Computed values

B3LYP-D4/C-PCM run on Ti-N cleavage by aqueous HF2⁻ etchant on surface-oxidized Ti nitride (surface cluster model TiF3-NHTi(OH)3), 3 further explicit waters, etchant at 1 mol/L, a path on which the metal first binds the new group (remark: this method missed its lab check; the metal has fewer neighbors than in many solids, so may react far more easily than its film; the metal may hold too few waters; ωB97M-V's barriers on metals are below measured ones; forms with a further bridge, which can be much lower, were left out) finished: Gibbs energy rise at 25 °C (between the two points that set ωB97M-V's barrier) = 37.0 kJ/mol
B3LYP-D4/C-PCM run on water-induced rupture of the Ge–Ge bond in the model germanium cluster Ge(GeH3)3-GeH3 with the aid of NH3 in aqueous medium, 3 further explicit waters, etchant at 1 mol/L, direct path with no adduct (remark: this method missed its lab check; ωB97M-V's barriers for Ge and SiGe are far above those from measured etch rates) finished: Gibbs energy rise at 25 °C (between the two points that set ωB97M-V's barrier) = 145.4 kJ/mol
B3LYP-D4/C-PCM run on the aqueous cleavage of the Si-H bond of Si-H at a corner of a ten-atom cage cut from silicon and capped with H, as on a (111) face (a cluster model of silicon) by water (helped by H3PO4), 3 further explicit waters, etchant at 1 mol/L, associative path (remark: this method missed its lab check) finished: Gibbs energy rise at 25 °C (between the two points that set ωB97M-V's barrier) = 167.1 kJ/mol
B3LYP-D4/C-PCM run on the aqueous cleavage of the Si-N bond of Si(CH3)(OH)2-NHSiH3 (a cluster model of SiCN) by HF with H3PO4, 3 further explicit waters, etchant at 1 mol/L, its parts already together, associative path (remark: this method missed its lab check; ωB97M-V's Si-N barriers are far below those from measured etch rates) finished: Gibbs energy rise at 25 °C (between the two points that set ωB97M-V's barrier) = 31.1 kJ/mol
B3LYP-D4/C-PCM run on aqueous cleavage of the Ge-Ge bond of GeH(GeH3)2-GeH3 (a cluster model of germanium) by HF with H3O⁺, 3 further explicit waters, etchant at 1 mol/L, its parts already together, dissociative path (remark: this method missed its lab check; ωB97M-V's barriers for Ge and SiGe are far above those from measured etch rates) finished: Gibbs energy rise at 25 °C (between the two points that set ωB97M-V's barrier) = 173.3 kJ/mol
B3LYP-D4/C-PCM run on Si-N bond breaking by HF(aq) in SiCN modeled as a Si(OH)3-N(CH3)SiH3 cluster, 3 further explicit waters, etchant at 1 mol/L, associative path (remark: this method missed its lab check; ωB97M-V's Si-N barriers are far below those from measured etch rates) finished: Gibbs energy rise at 25 °C (between the two points that set ωB97M-V's barrier) = 39.0 kJ/mol
B3LYP-D4/C-PCM run on the aqueous cleavage of the Si-N bond of Si(OH)3-NHSiH3 (a cluster model of silicon nitride) by F⁻, 4 further explicit waters, etchant at 1 mol/L, associative path (remark: this method missed its lab check; ωB97M-V's Si-N barriers are far below those from measured etch rates) finished: Gibbs energy rise at 25 °C (between the two points that set ωB97M-V's barrier) = 69.0 kJ/mol
B3LYP-D4/C-PCM run on the aqueous oxidation of the Si-Si bond of Si(OH)3-SiH2PH2 (a cluster model of phosphorus-doped silicon) by HO2⁻, 3 further explicit waters, etchant at 1 mol/L, multistep oxidation (remark: this method missed its lab check) finished: Gibbs energy rise at 25 °C (between the two points that set ωB97M-V's barrier) = 42.9 kJ/mol
B3LYP-D4/C-PCM run on aqueous cleavage of the Ge-N bond of Ge(OH)3-NHGeH3 (a cluster model of germanium oxynitride) by water, 3 further explicit waters, in pure water, associative path (remark: this method missed its lab check) finished: Gibbs energy rise at 25 °C (between the two points that set ωB97M-V's barrier) = 47.8 kJ/mol
B3LYP-D4/C-PCM run on OH⁻-mediated In–As bond scission in the InAs model cluster In(OH)2(H2O)-AsH2 in water, 2 further explicit waters, etchant at 1 mol/L, hydrolysis (remark: this method missed its lab check; the metal has fewer neighbors than in many solids, so may react far more easily than its film; the metal may hold too few waters; ωB97M-V's barriers on metals are below measured ones) finished: Gibbs energy rise at 25 °C (between the two points that set ωB97M-V's barrier) = 130.3 kJ/mol
B3LYP-D4/C-PCM run on HF-induced splitting of the Si–N bond in a water-solvated silicon nitride cluster (Si(OH)3-NH2), 1 further explicit water, etchant at 1 mol/L, associative path (remark: this method missed its lab check; another of the molecules may react from a side branch more easily; ωB97M-V's Si-N barriers are far below those from measured etch rates) finished: Gibbs energy rise at 25 °C (between the two points that set ωB97M-V's barrier) = 27.4 kJ/mol
B3LYP-D4/C-PCM run on the aqueous cleavage of the Si-Si bond of Si(SiH3)2(OH)-SiH3 (a cluster model of silicon) by OH⁻, 2 further explicit waters, etchant at 1 mol/L, associative path (remark: this method missed its lab check) finished: Gibbs energy rise at 25 °C (between the two points that set ωB97M-V's barrier) = 70.1 kJ/mol